Compound; System; Functional; Remark; Principal ¹⁷⁷Hf hyperfine value (smallest in size) [MHz]; Principal ¹⁷⁷Hf hyperfine value (middle in size) [MHz]; Principal ¹⁷⁷Hf hyperfine value (largest in size) [MHz]
m-hafnium(IV) oxide; oxygen vacancy next to lanthanum replacing hafnium, charge -2, spin 1/2, on the O site with 3 Hf at a mean 2.08 Å, about C1 symmetry, nucleus: Hf with 7 O at 2.10 to 2.24 Å, 3.27 Å from the atom with the most spin; HSE06 hybrid DFT; "hardly checked against measurements for such a metal; the orbital term is left out, and may be large; the isotropic part lacks core polarization"; -4.07; -16.9; -18.2